In2GaAlP4 (I-4), neutral Al vacancy, 32-atom cell / GGA-PBEsol / mean radial shift ⟨Δr⟩ of the defect's first neighbours (negative if inward) -0.232 Å / greatest distance moved by any host atom 0.232 Å
IrCu2Al3 (Cmmm, #65), neutral copper on the aluminum site (8-fold site), 24 atoms per supercell / GGA-PBEsol / mean radial shift ⟨Δr⟩ of the defect's first neighbours (negative if inward) 0.017 Å / greatest distance moved by any host atom 0.052 Å
Li2Mg (Cmcm, #63), neutral vacancy on the magnesium sublattice, 36 atoms per supercell / r²SCAN / mean radial shift ⟨Δr⟩ of the defect's first neighbours (negative if inward) -0.038 Å / greatest distance moved by any host atom 0.313 Å
MgZnO2 (P3m1, #156), neutral vacancy on the zinc sublattice, 36 atoms per supercell / GGA-PBEsol / mean radial shift ⟨Δr⟩ of the defect's first neighbours (negative if inward) 0.283 Å / greatest distance moved by any host atom 0.627 Å
Ta3TiC4 (Pmmm), neutral Ti-on-Ta antisite (site 1 of 2), 32-atom cell / GGA-PBE / mean radial shift ⟨Δr⟩ of the defect's first neighbours (negative if inward) -0.013 Å / greatest distance moved by any host atom 0.015 Å
WIrO4 (I41md, #109), neutral vacancy on the tungsten sublattice, 24 atoms per supercell / r²SCAN / mean radial shift ⟨Δr⟩ of the defect's first neighbours (negative if inward) 0.209 Å / greatest distance moved by any host atom 0.379 Å
MgCdTe2 (R3m), neutral Cd-on-Te antisite (next to 1 Cd and 3 Mg), under -2% of biaxial strain in the (0001) plane ({111} on the underlying cubic axes), 28-atom cell / GGA-PBEsol / mean radial shift ⟨Δr⟩ of the defect's first neighbours (negative if inward) -0.040 Å / greatest distance moved by any host atom 0.406 Å
Rb2Hf2O5 (P4/mmm), neutral Hf vacancy, 36-atom cell / GGA-PBEsol / mean radial shift ⟨Δr⟩ of the defect's first neighbours (negative if inward) 0.199 Å / greatest distance moved by any host atom 0.452 Å
wurtzite BP, neutral boron on the phosphorus site, 36 atoms per supercell / LDA / mean radial shift ⟨Δr⟩ of the defect's first neighbours (negative if inward) -0.133 Å / greatest distance moved by any host atom 0.141 Å
BaO2 (Immm), neutral O vacancy, under -1.6% of biaxial strain in the (100) plane, 24-atom cell / GGA-PBEsol / mean radial shift ⟨Δr⟩ of the defect's first neighbours (negative if inward) -0.494 Å / greatest distance moved by any host atom 0.494 Å
MgNiH2 (P4/mmm, #123), neutral vacancy on the magnesium sublattice, (001) biaxial strain ε = +1% (indexed on the ordered crystal's axes), 32 atoms per cell / GGA-PBEsol / mean radial shift ⟨Δr⟩ of the defect's first neighbours (negative if inward) -0.092 Å / greatest distance moved by any host atom 0.148 Å
FeNiB2 (Pmn21), neutral B vacancy (next to 2 B, 3 Fe and 4 Ni), 32-atom cell / GGA-PBE / mean radial shift ⟨Δr⟩ of the defect's first neighbours (negative if inward) -0.007 Å / greatest distance moved by any host atom 0.059 Å